Calculated properties

| crystal | case | theory | remark | result |
|---|---|---|---|---|
| amorphous Ga-Zn oxide (Ga:Zn = 1:5) | Zn atom (bonded to 4 O at 1.96 to 2.14 Å), defect-free, quenched sample 7 | HSE06 on r2SCAN geometries | such values missed their lab check; a learned potential made the glass; the sign means little, as η is near 1 | C_Q (e²qQ/h) of ⁶⁷Zn -22.1 MHz |
| Ga-Zn-O in the amorphous phase (Ga:Zn at. ratio 1:2) | Zn atom (bonded to 3 O at 1.83 to 1.94 Å), non-defective cell, melt-quench realization 4 | r²SCAN | such values missed their lab check; a learned potential made the glass | C_Q (e²qQ/h) of ⁶⁷Zn 53.3 MHz; electric field gradient asymmetry parameter 0.44 |